a single W adatom on Mo(110) with Ag in a quarter of its top layer
functional: RPBE
remark: not checked against measurements; the adatom is metastable, as it's lower once it enters or rearranges the surface; the added element's arrangement is assumed
minimum activation energy for surface diffusion by hopping: 1.445 eV
E$_{exch}$, barrier for swapping with a top-layer atom: 1.410 eV

amorphous Ga$_2$O$_3$, O atom (bonded to 3 Ga; 2.58 Å from the defect) at an O vacancy holding one H (charge -1; as H on metal; the missing O was bonded to 3 Ga; nearest metals Ga at 1.4 Å, Ga at 1.5 Å, Ga at 2.6 Å, Ga at 2.8 Å and Ga at 3.4 Å)
functional: DFT (r2SCAN)
remark: not checked against measurements; a learned potential made the glass; the structure isn't a minimum in HSE06; metals trap two of the electrons; without the cell's charged background, about 0.2 eV higher per unit of positive charge; with the core hole its sign may differ
O 1s binding energy shift in the initial-state approximation, relative to the O mean in the pristine film: -0.15 eV
initial-state oxygen 1s core-electron binding energy minus that of the same atom without the defect: 0.14 eV